At the r2SCAN on HSE06 geometries level, a V_{Ga}-Sn_{Ga} pair in GaAs (gallium arsenide) (charge 0, spin 1, about Cs symmetry, nucleus: As with 3 Ga at 2.44 to 2.46 Å, 3.71 Å from the atom with the most spin, mean of 2 alike) (remark: probably depends on the cell's size; rough, as it's sensitive to the k-mesh) shows an eQV_zz/h at the ⁷⁵As nucleus of 29.8 MHz.